According to GGA-PBEsol, ordered Hg0.5Zn0.5S0.5Se0.5 (space group R3m) ((0001) plane strained biaxially by -1.5%) has a minimum optical phonon frequency ω_min at the Γ point (imaginary modes negative) of 30.06 cm-1.
At the MACE-MPA-0 (machine-learned potential) level, MoTa4Nb (space group C2/m) shows a minimum optical phonon frequency ω_min at the Γ point (imaginary modes negative) of 110.6 cm-1.
At the MACE-MPA-0 (machine-learned potential) level, PdHgCu3 (space group C2/c) shows a minimum optical phonon frequency ω_min at the Γ point (imaginary modes negative) of 28.76 cm-1.
At the PET-OMat-S (machine-learned potential) level, Ta3NbN4 (space group Imm2) shows a minimum optical phonon frequency ω_min at the Γ point (imaginary modes negative) of 142.4 cm-1.